Computed values

Trichloro(propyl)silane adsorbed on amorphous HfO2 with 6.7 OH per nm² (1.19 nm² cell) was studied in transition-state theory on ωB97M-V//r²SCAN+rVV10 (remark: not checked against measurements; includes a rearrangement of the surface; one patch of a glass that a learned potential made), where its Arrhenius activation energy Ea,des for desorption of the intact molecule, T = 250 °C equals 0.91 eV, its log10[k_des,mol (s⁻¹)] at 150 °C equals 8.0, its log10[k_des,mol (s⁻¹)] at 250 °C equals 10.1, its log10[k_des,mol (s⁻¹)] at 350 °C equals 11.5 and its log10[k_des,mol (s⁻¹)] at 450 °C equals 12.5. Tetrakis(dimethylamido)hafnium adsorbed on a full inhibitor layer of (dimethylamino)dimethyl(octyl)silane (bound by SiMe2(nOct)(NMe2) + H* → SiC10H23* + C2H7N; 2.8 per nm²) on amorphous SiO₂ film surface with an areal OH density of 4.1/nm² (1.45 nm² supercell) was studied in transition-state theory on HSE06-D3(BJ)//r²SCAN+rVV10 (remark: not checked against measurements; one patch of a glass that a learned potential made; the slab has a lower form; with estimated vibrations), where its Arrhenius activation energy Ea,des for desorption of the intact molecule, T = 250 °C equals 0.88 eV, its log10[k_des,mol (s⁻¹)] at 150 °C equals 8.5, its log10[k_des,mol (s⁻¹)] at 250 °C equals 10.6 and its log10[k_des,mol (s⁻¹)] at 350 °C equals 11.9.